Computed values

| Compound | Symmetry | Theory | Bulk modulus B<sub>0</sub> [GPa] |
|---|---|---|---|
| TaW7 | Cmmm | MACE-MPA-0 (machine-learned potential) | 352 |
| PbSi3C4 | P3m1 | GFN1-xTB (tight binding) | 175 |